Simulation summary

| formula | functional | energy from the start [eV] |
|---|---|---|
| Si: silicon with 2 C and 2 O added, structure 5b5c28 | DFT (r2SCAN) | -0.36 |
| HfO2: monoclinic HfO2 with 1 Si and 2 H added, and 1 Hf and 1 O removed, in charge state −2, structure 786433 | PBEsol | -0.80 |